{"formula": "a-HfO2 with an OH site density of 6.7 sites/nm²", "case": "reaction O-H* + MoCl5 → O-MoCl4* + HCl at a full inhibitor layer of bis(dimethylamino)dimethylsilane (bound by SiMe2(NMe2)2 + H* → SiC4H12N* + C2H7N; 1.7 per nm²), less one molecule per cell,, surface cell area 1.19 nm²", "xc": "optB88-vdW//r2SCAN+rVV10", "remark": "not checked against measurements; one patch of a glass that a learned potential made", "ΔE, separated reactants → adsorbed products [eV]": -1.84, "E(separated products) − E(separated reactants) [eV]": -1.39}